At the HSE06 on r2SCAN geometries level, InP (F-43m) with Sc on 3.12% of the In sites (6.1×10²⁰ cm⁻³) (periodic array of neutral dopants, at the undoped r2SCAN+rVV10 lattice, no spin-orbit coupling) (remark: not checked against measurements) shows a no. of free carriers per dopant (host conduction or valence band) of 0.00, a calculated host Eg without dopants of 1.393 eV and a calculated HOMO–LUMO gap of the doped supercell over the sampled k-points of 1.525 eV.